Simulation summary

Formula  Case  Functional  Remark  Initial-state ΔBE(Zn 1s) vs. the Zn mean in the defect-free film [eV]  Initial-state contribution to the Zn 1s binding energy shift, referenced to the same atom with no defect present [eV]
InGaZnO4 (amorphous, low density, 4.75 g/cm³)  Zn atom (bonded to 3 O and 1 H; to 4 O without the defect; 1.79 Å from the defect) at an O vacancy holding one H (charge +1; as H on metal; the missing O was bonded to 1 In, 1 Ga and 1 Zn; nearest metals Zn at 1.8 Å, Ga at 2.2 Å, In at 2.2 Å, Ga at 3.2 Å and Zn at 3.7 Å)  r2SCAN  not checked against measurements; a learned potential made the glass; without the cell's charged background, about 0.2 eV higher per unit of positive charge; with the core hole its sign may differ  0.58  1.09